Simulation summary

When K3 Na1 Np2 S6 (space group C2/m, #12) is calculated with r2SCAN+rVV10 shifted to the HSE06 gap, the n(0) is 2.14, the high-frequency dielectric constant is 4.60, the n at 589 nm is 2.27, the birefringence Δn at long wavelengths is 0.159, the optical birefringence at 589 nm is 0.258 and the optical absorption edge at 1 μm⁻¹ (direct transitions only) is 2.61 eV.